DFT results

formula	space group	system	theory	D(E) averaged from about 0.4 eV below to about 0.4 eV above EF [states/eV per atom]
AuVNb2	P4/mmm, #123	substitutional tantalum on the niobium site, 25% Ta doping	PBEsol	0.931